According to rev-vdW-DF2, the band of the Ge-Cl stretch of Cl bonded to Ge (one mode per cell) at the reacting site after the step SiH3Cl(g) → SiH3* + Cl* (at the two atoms of one dimer (bare Ge and bare Ge)) on Si(001)-(2×1) surface terminated with hydrogen except at the reaction site (2.4 nm² cell) (remark: not checked against measurements; the product may have lower forms) has a surface-normal component of the infrared intensity per cell of 11 km/mol.

According to r2SCAN+rVV10, the band of the umbrella of CH3 bonded to C (mixed with the wag of CH2 bonded to C and N; 6 modes per cell) at the reacting site after the step Hf(NEtMe)4 → Hf(NEtMe)3* + NEtMe* on bare (0001) surface of β-Si$_3$N$_4$ (1.5 nm² cell) (remark: not checked against measurements; the product may have lower forms) has a surface-normal component of the infrared intensity per cell of 27 km/mol.